## (211) AlIr surface (Pm-3m, No. 221)
RPBE//rev-vdW-DF2 results
remark: not checked against measurements
work function: 4.47 eV

## gaseous Ga(O2CH)3⁺, doublet, rearranged, cation of: tris(formato)gallium
ωB97X-D3(BJ) results
Hirshfeld charge on the Ga atom: 0.72 e
Hirshfeld spin population on the Ga atom: 0.00

## Ti adatom on freestanding perfect graphene, biaxially stretched by 6%, at its adsorption site
r²SCAN+rVV10 results
remark: the spin state depends on the k-mesh
Hirshfeld moment of Ti: 1.92 μB
net spin moment: 2 μB

## amorphous form of InGaZnO4, Zn atom (neighbours O at 1.97, 1.97, 1.97 and 1.99 Å; nearest metal Ga at 2.95 Å; 2.4 Å from the defect) at interstitial H (charge +1; as a hydroxyl; nearest metals Ga at 2.3 Å, Zn at 2.4 Å, Zn at 2.6 Å, In at 2.8 Å and In at 2.8 Å)
r²SCAN ΔSCF results
remark: not checked against measurements; a learned potential made the glass; includes a lasting rearrangement of the glass; without the cell's charged background, about 0.2 eV higher per unit of positive charge
core-level Zn 2p binding-energy shift (relative to its element's mean in the defect-free film): -0.32 eV

## beta-ZrF4 (100), reaction ZrI3* + F* + HI(g) → ZrI4* + HF(g) at a top Zr atom (originally bonded to 6 F), surface unit cell of 1.54 nm²
HSE06-D3(BJ)//r²SCAN+rVV10 results
remark: not checked against measurements
reaction energy of the ligand's uptake: 0.72 eV

## isolated neutral Cd–Sb diatomic system, in the lowest electronic state located
scalar-relativistic r²SCAN results
energy of the next electron configuration found above the lowest (0.35 Å apart): 0.12 eV
energy of the next electron configuration found above the lowest (0.4 Å apart): 0.34 eV
energy of the next electron configuration found above the lowest (0.45 Å apart): 0.16 eV
energy of the next electron configuration found above the lowest (0.5 Å apart): 0.08 eV
energy of the next electron configuration found above the lowest (0.6 Å apart): 0.90 eV
energy of the next electron configuration found above the lowest (0.7 Å apart): 0.19 eV

## the gas-phase dissociative electron attachment e⁻ + WO2F → WO2 + F⁻
PBE0-D3(BJ)//ωB97X-D3(BJ) results
remark: not checked against measurements
thermochemical threshold energy at 0 K: 2.97 eV

## wurtzite Al0.67Sc0.33N with Ca on 2.08% of the cation sites and Si on 2.08% of the cation sites, stress-free, one quasi-random Al30Sc16SiCaN48 cell
r²SCAN+rVV10 results
mean Born effective charge of Si (perpendicular to c): 3.19 e
mean Born effective charge of Si (along c): 3.37 e
mean Born effective charge of N (perpendicular to c): -2.76 e
mean Born effective charge of N (along c): -2.93 e

## OH⁻-mediated Si–N bond breaking in the Si(NH2)3-NHSiH3 cluster model of silicon nitride in water, associative pathway, 3 additional explicit waters, etchant concentration 1 mol/L
PBE0-D3(BJ)/SMD//B3LYP-D4 results
remark: this method missed its lab check; ωB97M-V's Si-N barriers are far below those from measured etch rates
Gibbs energy barrier at 25 °C (largest rise from the reactants or any minimum reached first): 67.7 kJ/mol
log10 of the Eyring rate per bond in s⁻¹ (25 °C, 1 mol/L of etchant): 0.9

## H-terminated Si(110) except at the reaction site, reaction SiH3Cl(g) → SiH2Cl* + H* (dissociative adsorption) at two bonded surface atoms (bare Si and bare Si), surface cell area 1.25 nm²
HSE06-D3(BJ)//r²SCAN+rVV10 results
remark: not checked against measurements
adsorption energy before reaction (negative if bound): -0.57 eV
reaction energy (from the separated reactants to the product): -2.52 eV

## shorted MIM structure with TiC(001) plates and a (001)-oriented P4mm BaTiO3 insulator, 16 cation planes thick, ending in TiO2 below and BaO above, rock-salt TiC strained to fit the film, abrupt single-domain model, polarized away from the top interface, planes counted from the interface that the polarization points away from
r²SCAN+rVV10 results
remark: not checked against measurements; the electrode is strained by up to 8.2%
mean cation Bader charge in cation plane 13: 1.56 e
mean cation Bader charge in cation plane 14: 2.28 e
mean cation Bader charge in cation plane 15: 1.56 e
mean cation Bader charge in cation plane 16: 2.12 e

## gaseous Zn(O2CH), name: (formato)zinc
B2GP-PLYP-D3(BJ)//ωB97X-D3(BJ) results
remark: not checked against measurements
vertical ionization energy: 8.49 eV
adiabatic ionization energy: 8.29 eV
vertical electron affinity: 1.43 eV
adiabatic electron affinity (the anion is rearranged): 1.94 eV
anion vertical detachment energy (the anion is rearranged): 2.62 eV

## reaction HCl* + O* → OH* + Cl* on Al-terminated θ-CuAl2(001) precovered with 13.7 O per nm², 1.46 nm² surface supercell
optB88-vdW//rev-vdW-DF2 results
remark: the same calculation in rev-vdW-DF2 missed its lab check on clean surfaces' barriers; the surface itself rearranges; the layer rearranges into a lower form than its reference; the layer has a lower arrangement that the search missed; the layer rearranges into a higher form than its reference, and a lower one may exist; may include a further rebuilding of the surface; the path may rise further; only an estimate, as no saddle converged
reverse activation barrier from the separately adsorbed products: 2.78 eV

## Ru at a Σ3(110) twist GB in bcc Mo, one impurity atom per 0.84 nm²
RPBE results
remark: only its sign in r2SCAN was checked against measurements
Rice-Wang change in the work of separation per solute atom (negative if embrittling) (solute at its most stable site on either fracture surface): -0.21 eV

## Ge (germanium) (Fd-3m, No. 227), ordered alloy with Si substituting for 1 of 2 Ge atoms, GeSi (F-43m), uncharged cell, stretched in the [111] direction with all other strains free to relax
RPBE results
true tensile stress (at 1% tensile strain): 1.48 GPa
true tensile stress (at 2.5% tensile strain): 3.61 GPa
true tensile stress (at 5% tensile strain): 6.82 GPa
true tensile stress (at 7.5% tensile strain): 9.56 GPa
true tensile stress (at 10% tensile strain): 11.7 GPa
true tensile stress (at 12.5% tensile strain): 13.2 GPa

## Cu2Lu (Imma, No. 74), crystal structure from r²SCAN, cell edges a, b, c in order of increasing length
LAK results
ballistic conductance per area (across the (111) plane): 0.739 ×10¹⁵ S/m²

## wurtzite AlN(0001) film sandwiched between two W(110) electrodes under short-circuit boundary conditions, 8 cation monolayers, single-domain state, abrupt contacts to body-centred cubic W strained onto the film
TASK on r²SCAN+rVV10 geometries results
remark: the same calculation in HSE06 missed its lab check
electron barrier (interface that the polarization points away from): 2.85 eV
electron barrier (interface that the polarization points toward): 3.75 eV
hole barrier (interface that the polarization points away from): 3.18 eV
hole barrier (interface that the polarization points toward): 2.29 eV

## Ga (gallium) (Cmcm, No. 63)
HSE06 results
remark: not checked against measurements; the lattice has imaginary phonons at 295 K in one or more functionals
ballistic conductance per area (across the (111) plane): 1.09 ×10¹⁵ S/m²
ballistic conductance per area (mean over all planes): 1.06 ×10¹⁵ S/m²

## O2/GaAs(110) adsorption system with a bare substrate, molecular adsorption, coverage 0.74 nm⁻²
RPBE-D3//r²SCAN+rVV10 results
remark: the same calculation in r2SCAN+rVV10 missed its lab check; a bond of the surface opens
adsorption energy (negative if bound): -0.67 eV

## gas-phase dissociative electron attachment e⁻ + Hf(tBu)(OMe)3 → Hf(tBu)(OMe)2⁻ + OCH3
ωB97M-V//ωB97X-D3(BJ) results
remark: not checked against measurements
thermochemical threshold energy at 0 K: 5.02 eV

## reaction BFBr2(g) + e⁻ → BFBr⁻(g) + Br(g)
r²SCAN-D4//ωB97X-D3(BJ) results
remark: not checked against measurements
thermochemical threshold energy at 0 K: 2.84 eV

## HgIn (R-3m), r2SCAN structure
r²SCAN+SOC + Boltzmann transport with a constant mean free path results
remark: the same calculation in r2SCAN missed its lab check
ordinary weak-field Hall coefficient at 295 K (negative if electron-like) (field along a): -0.357 ×10⁻¹⁰ m³/C
ordinary weak-field Hall coefficient at 295 K (negative if electron-like) (field along c): -0.407 ×10⁻¹⁰ m³/C
ordinary weak-field Hall coefficient at 295 K (negative if electron-like) (averaged over directions): -0.374 ×10⁻¹⁰ m³/C

## aqueous cleavage of the B-N bond of B(NH2)(OH)-NHB(NH2)2 (a cluster model of boron nitride) by acid hydrolysis with H3O⁺, associative pathway, 3 additional explicit waters, etchant concentration 1 mol/L
LC-ωPBE-D3(BJ)/SMD//B3LYP-D4 results
remark: this method missed its lab check; the change with temperature is unreliable; probably overstates the barrier, as another protonated group would leave first
log10 of the Eyring rate per bond in s⁻¹ (80 °C, 1 mol/L of etchant): 5.7
log10 of the Eyring rate per bond in s⁻¹ (160 °C, 1 mol/L of etchant): 7.0

## dried amorphous SiO2 surface with strained, exposed Si and a free OH density of 1.4 nm⁻², Hf atom (in C6H16HfN2; bonded to 2 N, and to 3 O of the surface) of reacted Hf(NEtMe)4 (split into C6H16HfN2 (on O and Si) and 2 × C3H8N (on Si)), adsorbed at an areal density of 0.69/nm²
r²SCAN ΔSCF on r²SCAN+rVV10 geometries results
remark: its lab check passed, but had no case like this; one small patch, and a learned potential made the glass; the surface is metastable, as it has a lower form; its calibration, in a metal, may not carry over; other products may be lower; less sure for a transition metal in a compound
core-level Hf 4f7/2 binding energy (from the vacuum level of the adsorbate-free surface, calibrated to one measured line): 21.35 eV